Simulation summary

Ti₃TeSe₂ in C2/m
functional: MACE-MPA-0 (machine-learned potential)
remark: doubtful: it includes the strain energy of another functional's geometry
formation enthalpy: -0.92 eV atom⁻¹

In2GaN3 in P-3m1
functional: PBEsol
volume: 11.5 Å^3/atom

Zn₇Pd in Fm-3m, Co on the Pd site (CoPd), 1 in 4
functional: HSE06
remark: doubtful
density of states N(E) averaged over approximately EF ± 0.4 eV: 0.187 states/eV per atom

chalcopyrite zinc tin nitride, (110) surface, 10.0 Å film
functional: r2SCAN
ionization potential: 5.52 eV

Al₄CuAg₂Ir in P3m1, Au on the Ir site (AuIr), 1 in 4
functional: r2SCAN+rVV10
density of states N(E) averaged over approximately EF ± 0.4 eV: 0.202 states/eV per atom

Ga₂Zn₂Ca₂Sr in R-3m, (11-20) surface, 9.0 Å film
functional: HSE06
work function: 3.30 eV

LuSBr in Pmmn, I on the S site (IS), 1 in 8
functional: rev-vdW-DF2
remark: doubtful: it includes the strain energy of another functional's geometry
substitutional energy: 2.51 eV

SrCa3Zn in Cm, (010) surface, 8.2 Å film
functional: HSE12s
remark: doubtful: it includes the strain energy of another functional's geometry
E_surf: 0.51 J/m2

Ni₃Pt₄Co₂ in C2/m, (001) surface, 12.8 Å film
functional: PBEsol
E_surf: 1.53 J/m2

GaFe₂Ti₃ in P4/mmm, (101) surface, 8.3 Å film
functional: r2SCAN
density of states N(E) averaged over approximately EF ± 0.2 eV: 0.598 states/eV per atom

MoAg3S4 in Fmm2
functional: OFR2
density of states N(E) averaged over approximately EF ± 0.4 eV: 0.420 states/eV per atom

MoTa₂ in I4/mmm
functional: r2SCAN
volume: 17.1 Å^3/atom

Fe₈Mn in I4/mmm, (110) surface, 11.8 Å film
functional: WC
density of states N(E) averaged over approximately EF ± 0.2 eV: 1.130 states/eV per atom
spin polarisation of the electronic states near the Fermi level: 26.30 %
maximum local spin moment: 2.357 μB

VHf2TaC4 in R-3m
functional: PET-OMAD-S (machine-learned potential)
single-crystal elastic constant C44: 209.9 GPa
Poisson's ratio (Hill): 0.223
polycrystalline longitudinal sound velocity: 6.494 km s⁻¹
transverse acoustic velocity vT in polycrystalline form: 3.877 km s⁻¹
Debye temperature from elastic wave velocities: 575.1 K

Ga₂Ni₄La₃ in C2/m, Al on the Ga site (AlGa), 1 in 6
functional: PBEsol
density of states N(E) averaged over approximately EF ± 0.4 eV: 0.785 states/eV per atom

Au₃PdLa₂Ge₄ in P4mm, Pt on the Au site (PtAu) (5-fold site), 1 in 12
functional: r2SCAN
a: 4.457 Å
unit-cell edge length c: 10.32 Å
average nearest-neighbor distance at the 5-coordinate dopant site: 2.511 Å
volumetric strain based on volume per atom: -0.576 %

Au₃GeSb in P-1, (100) surface, 8.5 Å film
functional: PBEsol
work function: 4.49 eV

AlCu₂Y₃ in P4/mmm
functional: MN15-L
density of states N(E) averaged over approximately EF ± 0.4 eV: 0.775 states/eV per atom

Ni₅Ge in Cmmm, (010) surface, 10.4 Å film
functional: HISS
calculated energy band gap: 0.00 eV

NiIrO₄ in I4₁md, (110) surface, 8.8 Å film
functional: PBEsol
E_surf: 1.59 J/m2

B1 columbium carbide, Ag on the Nb site (AgNb), 1 in 16
functional: SG4
density of states N(E) averaged over approximately EF ± 0.4 eV: 0.413 states/eV per atom

Cd3SSe2 in Cc, (010) surface, 19.1 Å film
functional: Stillinger-Weber (force field)
E_surf: 0.84 J/m2

strontium mononitride in C2/m, (110) surface, 9.0 Å film
functional: MS1
remark: doubtful: it includes the strain energy of another functional's geometry
E_surf: 0.75 J/m2

SnTaS₄ in P2₁/m, vanadium on the Ta site, 1 in 4
functional: r2SCAN+D3(BJ)
a: 5.858 Å
b-axis length: 3.528 Å
unit-cell edge length c: 12.42 Å
average nearest-neighbor distance at the 6-coordinate dopant site: 2.470 Å
volumetric strain based on volume per atom: 0.259 %